DFT results

When Ag3InAl2Se6 (space group #122) is calculated with MACE-MPA-0 (machine-learned potential), the frequency of the lowest Γ-point optical mode (negative values denote imaginary frequencies) is 23.58 cm⁻¹.